At the r2SCAN+rVV10 level, tetragonal BiOF(001) on top of tetragonal InGaP2(001) [zincblende (100)] shows a work of separation per unit area of 0.367 J/m2, a shortest interatomic distance across the interface of 2.17 angstrom and an interface dipole of -1.04 eV.
At the r2SCAN+rVV10 level, hexagonal Al5C3N(0001) on top of cubic GeTe(100) shows a work of separation per unit area of 0.566 J/m2, a shortest interatomic distance across the interface of 2.17 angstrom and an interface dipole of -0.423 eV.
According to r2SCAN+rVV10, P63/mmc InGaO3(0001) on P-3m1 HfSe2(0001) has a work of separation per unit area of 0.253 J/m2, a shortest interatomic distance across the interface of 3.10 angstrom and an interface dipole of -1.07 eV.
At the r2SCAN+rVV10 level, trigonal MgAl2C2(10-11) on top of hexagonal ZnO(10-10) shows a work of separation per unit area of 1.83 J/m2, a shortest interatomic distance across the interface of 1.81 angstrom and an interface dipole of -0.857 eV.
According to r2SCAN+rVV10, Pnma ZrPtGe(101) on P-3m1 Ta2C(0001) has a work of separation per unit area of 4.66 J/m2, a shortest interatomic distance across the interface of 2.57 angstrom and a contact potential difference Φ(ZrPtGe) − Φ(Ta2C) of -0.570 eV.
According to r2SCAN+rVV10, C2/m Lu2Si2O7(010) on R-3 ZnPdF6(12-32) has a work of separation per unit area of 1.54 J/m2, a shortest interatomic distance across the interface of 1.92 angstrom and an interface dipole of -2.18 eV.
At the r2SCAN+rVV10 level, Ir(001) on ZrSiO4(100) (zircon structure) (remark: this method failed a lab check: a work of adhesion's change between two substrates) shows an interface separation energy of 1.27 J/m2, a work of adhesion (limited to the metal's work of cohesion) of 1.27 J/m2 and a wetting angle of 130 °.
According to r2SCAN+rVV10, I41/amd Sn(110) on Pnma BaH2(100) (remark: this method failed a lab check: work of separation) has a work of separation per unit area of 0.783 J/m2.
At the r2SCAN+rVV10 level, orthorhombic AuSn4(001) on top of trigonal Pr2O3(0001) (remark: this method failed a lab check: work of separation) shows a work of separation per unit area of 0.668 J/m2.
According to r2SCAN+rVV10, Fm-3m Rb2S(111) on Fd-3m Si(100), fit 3 has a work of separation per unit area of 0.684 J/m2, a shortest interatomic distance across the interface of 2.30 angstrom and an interface dipole of -3.81 eV.
At the r2SCAN+rVV10 level, trigonal BaMg2As2(10-11) on top of orthorhombic Ba2PdF6(111), coincidence cell 2 shows a work of separation per unit area of 0.755 J/m2, a shortest interatomic distance across the interface of 1.95 angstrom and an interface dipole of 0.913 eV.
At the r2SCAN+rVV10 level, Pm-3m NiAl(110) on Fm-3m ScSb(100) shows a work of separation per unit area of 1.61 J/m2, a shortest interatomic distance across the interface of 2.57 angstrom and a contact potential difference Φ(NiAl) − Φ(ScSb) of 0.538 eV.
According to r2SCAN+rVV10, P63/mmc WSe2(0001) on R-3m Ba3P2O8(0001) has a work of separation per unit area of 0.329 J/m2, a shortest interatomic distance across the interface of 3.61 angstrom and an interface dipole of 0.431 eV.
At the r2SCAN+rVV10 level, Fm-3m LaBi(100) on P42/mnm MoO2(001), fit 2 shows a work of separation per unit area of 1.79 J/m2, a shortest interatomic distance across the interface of 2.39 angstrom and a contact potential difference Φ(LaBi) − Φ(MoO2) of -0.374 eV.
According to r2SCAN+rVV10, CsCl-type ThTe(110) on top of cubic Mo3Si(110) has a work of separation per unit area of 3.15 J/m2, a shortest interatomic distance across the interface of 2.75 angstrom and a contact potential difference Φ(ThTe) − Φ(Mo3Si) of -1.32 eV.
According to r2SCAN+rVV10, hexagonal AlN(0001)A on top of hexagonal WS2(0001) has a work of separation per unit area of 0.725 J/m2, a shortest interatomic distance across the interface of 2.57 angstrom and an interface dipole of 0.242 eV.
According to r2SCAN+rVV10, L12 ScRh3(100) on top of cubic LaSe(100) has a work of separation per unit area of 2.85 J/m2, a shortest interatomic distance across the interface of 2.51 angstrom and a contact potential difference Φ(ScRh3) − Φ(LaSe) of 2.63 eV.
According to r2SCAN+rVV10, P2/c Lu2WO6(001) on Pnma YAlO3(100) has a work of separation per unit area of 2.20 J/m2, a shortest interatomic distance across the interface of 1.94 angstrom and an interface dipole of 0.562 eV.
According to r2SCAN+rVV10, cubic Si(110) on top of trirutile Bi2MgO6(110) has a work of separation per unit area of 4.62 J/m2, a shortest interatomic distance across the interface of 1.59 angstrom and an interface dipole of -1.78 eV.
At the r2SCAN+rVV10 level, 2L-MnPS3 (remark: this method failed a lab check: work of separation) shows a separation energy per unit area of 0.247 J/m2.
According to r2SCAN+rVV10, hexagonal WSe2(0001) on top of tetragonal TlInSe2(110) has a work of separation per unit area of 0.259 J/m2, a shortest interatomic distance across the interface of 3.54 angstrom and an interface dipole of 0.117 eV.
According to r2SCAN+rVV10, F-43m YNiSb(110) on R3c ZnSnO3(11-20) has a work of separation per unit area of 2.32 J/m2, a shortest interatomic distance across the interface of 1.98 angstrom and an interface dipole of -1.44 eV.
At the r2SCAN+rVV10 level, tetragonal PdSe(001) on top of tetragonal SrHBr(001) shows a work of separation per unit area of 0.243 J/m2, a shortest interatomic distance across the interface of 2.65 angstrom and an interface dipole of 0.618 eV.
At the r2SCAN+rVV10 level, δ-NbN(100) on top of rhombohedral NaScO2(10-14), coincidence cell 2 (remark: this method failed a lab check: work of separation) shows a work of separation per unit area of 0.666 J/m2.